Calculated properties

DFT (LDA) run on HfSSe (R3m), on the lattice of MoSSe finished: D(E) averaged from about 0.2 eV below to about 0.2 eV above EF = 0.619 states/eV per atom, average band velocity magnitude at EF = 3.075 10⁵ m/s
HSEsol run on CdMnSSe (Cm), +3.6% shear strain between [010] and [001] finished: net magnetic moment μ = 0.00 μ_B/atom